{"compound": "TaMo7Ga4C4", "space_group": "P-6m2", "system": "middle pair", "method": "DFT (PBEsol)", "electronic density of states near the Fermi level (within about 0.4 eV) [states/eV per atom]": 0.576, "E_int of the pair (< 0 for attraction) [eV]": -0.061}
{"compound": "ordered Cd0.25Zn0.75S0.5Se0.5", "space_group": "Pm", "system": "neutral Zn(Cd) defect, 32-atom cell, from the pure elements", "method": "SevenNet-l3i5 (machine-learned potential)", "formation energy E_f [eV]": -0.23}
{"compound": "BiSbSeTe2", "system": "neutral Sb vacancy (site 3 of 3) in a sheet, 30-atom cell, from the pure elements", "method": "DFT (PBEsol)", "remark": "doubtful: the cell, or its vacuum, may be too small for this result", "formation energy E_f [eV]": 1.89}
{"compound": "Ta2WCu", "space_group": "P4/mmm", "system": "(110) surface, 9.2 Å film", "method": "HSE06 hybrid DFT", "work function [eV]": 4.84}
{"compound": "VMoP2", "space_group": "P-3m1", "system": "(10-10) surface, 10.9 Å film", "method": "DFT (PBEsol)", "surface energy per unit area [J/m^2]": 1.93}
{"compound": "IrCoNi2Al4", "space_group": "I4mm", "system": "neutral Al(Ir) defect, 32-atom cell", "method": "mBEEF", "electronic density of states near the Fermi level (within about 0.4 eV) [states/eV per atom]": 0.458}
{"compound": "scheelite-type zirconium silicate", "system": "As(Si) defect, 1 in 4", "method": "DFT (PBEsol)", "net spin magnetisation per cell [Bohr magnetons]": 1, "highest spin moment of any atom [Bohr magnetons]": 0.180}
{"compound": "TaRhAl2(110) surface", "space_group": "P4/mmm", "system": "12.4 Å film", "method": "SOGGA", "remark": "doubtful", "electronic density of states near the Fermi level (within about 0.2 eV) [states/eV per atom]": 0.495}
{"compound": "Ca3Zn2As4", "space_group": "C2/m", "method": "r2SCAN meta-GGA", "minimum distance between any two atoms [Å]": 2.478}
{"compound": "ordered Cs0.5Rb0.5CdP", "space_group": "C2/m", "method": "DFT (PBEsol)", "remark": "doubtful: the gap is so narrow that the bands may be inverted", "hole effective mass (harmonic mean over directions) [mₑ]": 0.077}
{"compound": "TiPd2In", "space_group": "P63/mmc", "system": "(10-10) surface, 7.6 Å film", "method": "r2SCAN meta-GGA", "work function [eV]": 4.44}
{"compound": "SrCu2As2", "space_group": "P4/nmm", "system": "(100) surface, 10.6 Å film", "method": "HSE12s", "work function [eV]": 4.08}
{"compound": "Fe2PtNi", "space_group": "I4/mmm", "system": "neutral V(Pt) defect, 32-atom cell", "method": "r2SCAN meta-GGA", "remark": "doubtful", "net spin magnetisation per cell [Bohr magnetons]": 56.62}
{"compound": "FePt3Ga(100) surface", "space_group": "C2/c", "system": "4.4 Å film", "method": "HSE06 hybrid DFT", "remark": "doubtful: it includes the strain energy of another functional's geometry", "surface energy per unit area [J/m^2]": 1.46}
{"compound": "Ti5In2", "space_group": "C2/m", "system": "Cd(In) defect, 1 in 8", "method": "GAM", "electronic density of states near the Fermi level (within about 0.4 eV) [states/eV per atom]": 1.190}
{"compound": "ordered Al0.5Ga0.5N(11-20) surface", "space_group": "P3m1", "system": "4.7 Å film", "method": "WC", "conduction band minimum below the vacuum level [eV]": 3.81}